First-principles data

GGA-PBE gives Al2NP (11-20) (R3m, no. 160) (8.6 Å film) a valence band maximum below the vacuum level of 4.97 eV.

PW91 predicts that t-HfO2 (100) (10.8 Å film) has a valence band maximum below the vacuum level of 5.81 eV.

rev-vdW-DF2 predicts that a sheet of Ge2PBr (Pmn21) (1 layer) has a valence band maximum below the vacuum level of 5.70 eV.

GGA-PBE gives the (11-20) surface of Ga3PAsSb (P3m1) (8.2 Å film) a valence band maximum below the vacuum level of 4.87 eV.

PBEsol+D3 predicts that wurtzite InN (11-20) (9.0 Å film) has a valence band maximum below the vacuum level of 5.33 eV.

GGA-PBE gives α-Sn (311) (11.8 Å film, hydrogen-capped) a valence band maximum below the vacuum level of 4.78 eV.

WC predicts that Sn2SiGe (110) (Imm2, no. 44) (8.3 Å film, hydrogen-capped) has a valence band maximum below the vacuum level of 4.79 eV.

r²SCAN+D3(BJ) predicts that a sheet of Ga4TeSe3 (Cm) (1 layer) (remark: doubtful) has a valence band maximum below the vacuum level of 5.89 eV.

HSE06@PBE gives the (111) face of strontiofluorite (SrF2) (6.8 Å film) a valence band maximum below the vacuum level of 9.46 eV. Experiment gives SrF2 (Fm-3m) an ionisation energy of 10.96 eV (printed as work function, Fermi energy plus half the gap).

GGA-PBE gives rutile GeO2 (100) (P42/mnm, no. 136) (15.6 Å film) a valence band maximum below the vacuum level of 8.22 eV.

HSE06 gives an atomically thin sheet of GeAsSe (Pnna, no. 52) (3 layers) a valence band maximum below the vacuum level of 6.09 eV.

HSE06@PBE gives a (001) film of Ba2SnO4 (about 13 Å thick, with Sr for the outermost Ba) a valence band maximum below the vacuum level of 5.81 eV.